We ran r2SCAN meta-GGA on Na2Al2O(BO3)2 (#163) and found that its formation enthalpy is -2.77 eV per atom.

We ran r2SCAN meta-GGA on La5GeSe4 (I4/m) and found that its formation enthalpy is -2.07 eV per atom.

When the Rb-Sn compound Rb3Sn4 (#217) is calculated with r2SCAN meta-GGA, the formation enthalpy is -0.09 eV per atom.

We ran r2SCAN+rVV10 on the Tb-Cd-Sn compound TbCd2Sn (#123) and found that its formation enthalpy is -0.51 eV per atom.

We ran r2SCAN+rVV10 on CaFeTeO6 (#5) and found that its formation enthalpy is -1.84 eV per atom.

When Tb2Er3Si4 (P21/c) is calculated with r2SCAN meta-GGA, the formation enthalpy is -0.85 eV per atom.

When chalcopyrite MgGeAs2 is calculated with r2SCAN meta-GGA, the formation enthalpy is -0.36 eV per atom.

When the Pu-Sn compound Pu2Sn (#194) is calculated with r2SCAN meta-GGA, the formation enthalpy is -0.59 eV per atom.

When Ho8CoCu8Pb7 (Fmm2) is calculated with DFT (PBEsol), the formation enthalpy is -0.33 eV per atom.

When NbSbO4 (Pbcn) is calculated with r2SCAN meta-GGA, the formation enthalpy is -2.10 eV per atom.

When Sc4Se2S3 (#12) is calculated with r2SCAN meta-GGA, the formation enthalpy is -2.10 eV per atom.

We ran r2SCAN meta-GGA on manganese iron silicide (Mn3Fe2Si3) (#193) and found that its formation enthalpy is -0.36 eV per atom.